1. VTe4 in P4/mcc: r2SCAN+rVV10 volume 30 Å³/atom
2. Bi2SnTe4 in R-3m: vdW-DF3-opt2 volume 34 Å³/atom